DFT results

CaPb2AsBr2Cl [P4/mmm, No. 123]; PET-OMAD-S (machine-learned potential); C44 8.95 GPa; ν_H 0.317; polycrystalline longitudinal sound velocity 3.155 km s⁻¹; isotropic aggregate V_S 1.633 km s⁻¹; elastic-constant Debye temperature T_D 174.1 K